r²SCAN with half a core hole predicts that an O atom (neighbours Ga at 1.83 Å (which has 4 O), Ga at 2.01 Å (5 O), Ga at 2.10 Å (5 O); 2.22 Å from the defect) at an O vacancy (charge +2; the missing O was bonded to 3 Ga; nearest metals Ga at 1.8 Å, Ga at 2.5 Å, Ga at 2.5 Å, Ga at 2.5 Å and Ga at 3.1 Å) in Ga2O3 (amorphous) (broadened by 1 eV, energy scale aligned to the experimental peak of ZnO) (remark: not checked against measurements; a learned potential made the glass; includes a lasting rearrangement of the glass) has a peak absorption cross section at the oxygen K edge (1st peak out of 4) of 1.08 Mb, an O K-edge XAS intensity at the top of peak 2 of 4 (as a cross section) of 1.24 Mb, a σ_peak (O K-edge XAS, peak 3 of 4) of 1.07 Mb and an oxygen K-edge X-ray absorption cross section at peak 4 of 4 of 0.51 Mb.

r²SCAN with half a core hole predicts that an O atom (neighbours In at 2.00 Å (which has 5 O), In at 2.02 Å (5 O), In at 2.07 Å (6 O)) in a-In–Ga–Zn–O with cation ratio In:Ga:Zn = 3:1:1 (non-defective cell, melt-quench realization 7, spectrum broadened by 1 eV, photon energies calibrated using the experimental ZnO peak) (remark: not checked against measurements; a learned potential made the glass) has a peak absorption cross section at the oxygen K edge (1st peak out of 2) of 0.90 Mb and an O K-edge XAS intensity at the top of peak 2 of 2 (as a cross section) of 1.00 Mb.